Formula & System & Theory & Remark & Isotropic ²⁷Al HFCC [MHz] & ²⁷Al anisotropic hyperfine constant b (A∥ = a + 2b) [MHz] \\
\hline
sapphire (Al2O3) & N_{O} center, charge +2, spin 1/2, about C1 symmetry, nucleus: Al with 6 O at 1.84 to 2.04 Å, 2.88 Å from the atom with the most spin & DFT-HSE06 & the isotropic part lacks core polarization & 13.4 & 2.08 \\
AlN & N_{i} center, charge +2, spin 1/2, about C1 symmetry, nucleus: Al with 4 N at 1.83 to 1.95 Å, 2.75 Å from the atom with the most spin & PBEsol on HSE06 geometries & the isotropic part lacks core polarization & 57.4 & 8.71 \\